Simulation summary

With PBEsol, we obtain for randomly placed Mg atoms on Al sites in IrAl [Pm-3m] (11.8 per 100 lattice sites, or 24% of the Al sites) a theoretical density of 13.4 g/cm³ and a (V − V$_{perfect}$)/V$_{perfect}$ at equal number of lattice sites (uncertainty ≥ 0.5 pp) of 1.5 %. With rev-vdW-DF2, we obtain for solid Cr(C10H9)2 (C10H9 has SMILES Cc1ccc2cccc[c-]12) (molecular crystal, space group P21/c, 4 formula units per primitive cell) a calculated density of 1.438 g/cm³ and a unique-axis lattice constant of 9.747 Å. With PBEsol, we obtain for random substitution of nickel by copper in nickel monoaluminide (NiAl) [Pm$\bar{3}$m, No. 221] (11.8 per 100 lattice sites, or 24% of the Ni sites) a theoretical density of 6.03 g/cm³ and a (V − V$_{perfect}$)/V$_{perfect}$ at equal number of lattice sites (uncertainty ≥ 0.5 pp) of 2.4 %. Calculations on solid Y(C12H19N2)3 (C12H19N2 has SMILES CC(C)N=C(C#CC1CC1)[N-]C(C)C) (molecular crystal, space group P-1, 2 formula units per primitive cell, hypothetical packing copied from the Ho analogue, an ordered model of a disordered crystal) with rev-vdW-DF2 yield a calculated density of 1.192 g/cm³. Calculations on solid Fe(C14H16) (C14H16 has SMILES CC(CCc1ccc[cH-]1)c1ccc[cH-]1) (molecular crystal, space group P21/c, 4 formula units per primitive cell) with rev-vdW-DF2 yield a calculated density of 1.496 g/cm³, a unique-axis lattice constant of 7.582 Å and a wavenumber of the softest optical mode at Γ of 35 cm^-1. With r²SCAN+rVV10, we obtain for cation-codoped polar orthorhombic ZrO$_2$ containing La (12.5% of cation sites) and W (6.25% of cation sites) (stress-free, one quasi-random Zr26La4W2O64 cell) a calculated density of 6.322 g/cm³ and an effective frequency of the polar phonons of 269 cm^-1. Calculations on amorphous-phase Ru$_{45}$Ta$_{30}$N$_{25}$ (melt-quenched) with PBEsol (remark: a learned potential made the glass) yield a mass per unit volume of 13.0 g/cm³. With r²SCAN+rVV10, we obtain for polar orthorhombic (Pca21) HfO$_2$ with Lu on 6.25% of the cation sites and compensating vacancies on 1.56% of the O sites ((111) film at 0% biaxial strain, one quasi-random Hf30Lu2O63 cell) a calculated density of 10.432 g/cm³ and an effective frequency of the polar phonons of 307 cm^-1. Calculations on random substitution of copper by gallium in copper (Cu) [Fm$\bar{3}$m, No. 225] (12.0 per 100 lattice sites) with PBEsol yield a theoretical density of 9.15 g/cm³ and a (V − V$_{perfect}$)/V$_{perfect}$ at equal number of lattice sites (uncertainty ≥ 0.5 pp) of 3.5 %. With rev-vdW-DF2, we obtain for solid Fe(C11H16O2)(CO)3 (C11H16O2 has SMILES CC(C)(C)C(=O)OC1=CC=CCC1) (molecular crystal, space group P21/c, 4 formula units per primitive cell) a calculated density of 1.513 g/cm³ and a unique-axis lattice constant of 6.344 Å. Calculations on monoclinic (P21/c) ZrO2 with Ba on 6.25% of the cation sites and Nb on 12.5% of the cation sites (stress-free, one quasi-random Zr26Nb4Ba2O64 cell) with r²SCAN+rVV10 yield a calculated density of 5.890 g/cm³ and an effective frequency of the polar phonons of 312 cm^-1. With r²SCAN+rVV10, we obtain for Ho-substituted m-phase HfO$_2$ (P21/c) with a Ho cation fraction of 12.5% and a compensating O-vacancy fraction of 3.12% (stress-free, one quasi-random Hf28Ho4O62 cell) a calculated density of 9.872 g/cm³ and an effective frequency of the polar phonons of 335 cm^-1.